{"formula": "NdTa2N4", "sg": "Cmcm", "xc": "r2SCAN", "crystal density [g/cm3]": 10.94, "energy above the convex hull of competing phases [meV per atom]": -33, "D(EF) [per eV per atom]": 0.18}
{"formula": "Hg2BiI", "sg": "P-4m2", "case": "no spin", "xc": "r²SCAN+rVV10", "crystal density [g/cm3]": 7.77, "E_coh [eV per atom]": 1.37, "D(EF) [per eV per atom]": 0.022}
{"formula": "CaSnF6", "sg": "Fm-3m", "xc": "r²SCAN+rVV10", "crystal density [g/cm3]": 3.06, "energy above the convex hull of competing phases [meV per atom]": 15, "E_coh [eV per atom]": 4.68}
{"formula": "Ba2CdTe3", "sg": "Pnma", "xc": "r2SCAN", "crystal density [g/cm3]": 5.56, "energy above the convex hull of competing phases [meV per atom]": 9, "E_coh [eV per atom]": 3.58}